{"compound": "BaAgAsS3", "space_group": "C2/m", "system": "(11-1) surface plane, terminated by a half layer of S over As, from the bulk band edges", "method": "hybrid DFT (HSE06)", "ionization potential (IP) [eV]": 6.3}
{"compound": "ZrCl4", "space_group": "P2/c", "system": "(010) surface plane, terminated by 2 Cl over Zr, from the bulk band edges", "method": "r²SCAN+rVV10", "ionization potential (IP) [eV]": 8.4}